Crystal; Space group; System; measured; Method; Remark; Result
HgCu2GeS2Te2; Fmm2; -; -; r²SCAN; -; "unit-cell parameter a 8.292 Å; cell length b 8.337 Å; unit cell dimension c 11.20 Å; density 6.176 g/cm³; average distance from each atom to its closest neighbor 2.423 Å"
β-HgS; F-43m; -; a = 5.852 Å (sphalerite, 298 K), density 7.7 g/cm³ (metacinnabar (α', cubic)); r²SCAN; -; "unit-cell parameter a 5.938 Å; density 7.380 g/cm³; average distance from each atom to its closest neighbor 2.571 Å; min. Hg–1NN distance 2.571 Å; largest Hg–ligand distance in the first coordination shell 2.571 Å"
InZnCe; P63/mmc; -; -; PBEsol; -; "unit-cell parameter a 4.765 Å; unit cell dimension c 6.850 Å; density 7.898 g/cm³; average distance from each atom to its closest neighbor 2.914 Å"
C9H5N; P-1; -; -; r2SCAN+D3(BJ); -; "unit-cell parameter a 3.761 Å; cell length b 8.781 Å; unit cell dimension c 10.18 Å; density 1.300 g/cm³; average distance from each atom to its closest neighbor 1.148 Å; min. N–1NN distance 1.336 Å"
NiFe2Mn3; P3m1; -; -; r²SCAN; -; "unit-cell parameter a 2.679 Å; unit cell dimension c 12.80 Å; density 6.994 g/cm³; average distance from each atom to its closest neighbor 2.576 Å"
HgInLaS3; Cmcm; -1% uniaxial strain along [100]; -; r²SCAN; -; "unit-cell parameter a 4.235 Å; cell length b 14.88 Å; unit cell dimension c 10.75 Å; density 5.395 g/cm³; average distance from each atom to its closest neighbor 2.589 Å; min. In–1NN distance 2.751 Å"
Ni2CoRuSi8; R-3m; at 6 GPa; -; r²SCAN; -; "unit-cell parameter a 3.767 Å; unit cell dimension c 37.66 Å; density 5.403 g/cm³; average distance from each atom to its closest neighbor 2.296 Å; min. Si–1NN distance 2.252 Å; largest Si–ligand distance in the first coordination shell 2.895 Å"
germanium selenide; Pmma; -; GeSe (orthorhombic, Pnma): density 5.52 g/cm³; r2SCAN+rVV10; -; "unit-cell parameter a 4.164 Å; cell length b 3.588 Å; unit cell dimension c 7.698 Å; density 4.378 g/cm³; average distance from each atom to its closest neighbor 2.375 Å; minimum pair distance r_min around Ge sites 2.375 Å"
Si13C; Imm2; -; -; r²SCAN; -; "unit-cell parameter a 3.732 Å; cell length b 26.30 Å; unit cell dimension c 5.275 Å; density 2.419 g/cm³; average distance from each atom to its closest neighbor 2.224 Å"
nitrogen; R-3c; at 2 GPa; N2 (cubic, Pa-3) at ambient pressure: density 1.03 g/cm³; HSE06+D3; doubtful: the pseudopotential, basis or grid may have caused an error; "unit-cell parameter a 8.729 Å; unit cell dimension c 12.04 Å; density 1.405 g/cm³; volumetric change -21.34 %"
ordered Hf0.8Zr0.2Se1.6Te0.4; P3m1; at 6 GPa; -; r2SCAN+rVV10; -; "unit-cell parameter a 3.690 Å; unit cell dimension c 29.60 Å; density 8.050 g/cm³; average distance from each atom to its closest neighbor 2.660 Å; min. Hf–1NN distance 2.613 Å; largest Hf–ligand distance in the first coordination shell 2.834 Å"
Fe2Pd12ZnHg; I4/mmm; spins ferromagnetic; -; PBEsol; -; "unit-cell parameter a 5.486 Å; unit cell dimension c 15.40 Å; density 11.86 g/cm³; average distance from each atom to its closest neighbor 2.689 Å"
PtTiS4; P2/m; -; -; r2SCAN+D3(BJ); -; "unit-cell parameter a 5.643 Å; cell length b 3.483 Å; unit cell dimension c 5.831 Å; density 5.381 g/cm³; average distance from each atom to its closest neighbor 2.403 Å; lattice parameter β (conventional cell) 91.40 °"
WTa3B3; R3m; +1.5% uniaxial strain along [0001]; -; r²SCAN; -; "unit-cell parameter a 3.201 Å; unit cell dimension c 30.68 Å; density 13.89 g/cm³; average distance from each atom to its closest neighbor 2.235 Å; min. Ta–1NN distance 2.233 Å; largest Ta–ligand distance in the first coordination shell 2.293 Å"
Ti2Ni3Si4; P-3m1; -; -; r²SCAN; -; "unit-cell parameter a 3.804 Å; unit cell dimension c 10.08 Å; density 5.051 g/cm³; average distance from each atom to its closest neighbor 2.318 Å"
Si3N; Cmmm; -; -; r2SCAN+rVV10; -; "unit-cell parameter a 6.717 Å; cell length b 11.62 Å; unit cell dimension c 6.727 Å; density 1.243 g/cm³; average distance from each atom to its closest neighbor 1.955 Å; min. N–1NN distance 1.109 Å"
MgSbTe2I; C2/m; -; -; r²SCAN; -; "unit-cell parameter a 14.31 Å; cell length b 4.263 Å; unit cell dimension c 11.00 Å; density 5.226 g/cm³; average distance from each atom to its closest neighbor 2.874 Å; lattice parameter β (conventional cell) 90.30 °"
ordered Hf0.5Zr0.5S1.75Se0.25; P3m1; +2% uniaxial strain along [0001]; -; HSE06+D3; -; "unit-cell parameter a 3.651 Å; unit cell dimension c 24.72 Å; density 4.904 g/cm³; average distance from each atom to its closest neighbor 2.555 Å; min. Zr–1NN distance 2.541 Å; largest Zr–ligand distance in the first coordination shell 2.672 Å"
Pd4Mo; I4/m; -; -; r²SCAN; -; "unit-cell parameter a 6.215 Å; unit cell dimension c 3.849 Å; density 11.65 g/cm³; average distance from each atom to its closest neighbor 2.721 Å; min. Pd–1NN distance 2.719 Å; largest Pd–ligand distance in the first coordination shell 2.852 Å"
InPt2Y2; P4/mbm; -1.5% biaxial strain in the (001) plane; -; r²SCAN; -; "unit-cell parameter a 7.649 Å; unit cell dimension c 3.709 Å; density 10.45 g/cm³; average distance from each atom to its closest neighbor 2.864 Å; min. Y–1NN distance 2.834 Å; largest Y–ligand distance in the first coordination shell 2.978 Å"
C6H4F4Br2P2; P-1; at 1.5 GPa; -; HSE06+D3; -; "unit-cell parameter a 5.782 Å; cell length b 6.301 Å; unit cell dimension c 8.275 Å; density 2.424 g/cm³; average distance from each atom to its closest neighbor 1.334 Å; min. C–1NN distance 1.084 Å"
ThCr2Si2-type Pd2BaAs2; I4/mmm; -; a = 4.486, c = 10.315 Å (high-temperature form, ThCr2Si2 type); PBEsol; -; "unit-cell parameter a 4.444 Å; unit cell dimension c 10.43 Å; density 8.065 g/cm³; average distance from each atom to its closest neighbor 2.724 Å; min. Ba–1NN distance 3.423 Å; largest Ba–ligand distance in the first coordination shell 3.856 Å"
C26H10F4S4; P21/c; at 2 GPa; -; r2SCAN+D3(BJ); -; "unit-cell parameter a 3.597 Å; cell length b 12.04 Å; unit cell dimension c 20.93 Å; density 1.958 g/cm³; average distance from each atom to its closest neighbor 1.269 Å; min. S–1NN distance 1.701 Å"
VNbCu2O6; R3; -3% uniaxial strain along [0001]; -; r²SCAN; -; "unit-cell parameter a 5.124 Å; unit cell dimension c 13.73 Å; density 5.856 g/cm³; average distance from each atom to its closest neighbor 1.890 Å; min. Cu–1NN distance 2.032 Å; largest Cu–ligand distance in the first coordination shell 2.271 Å"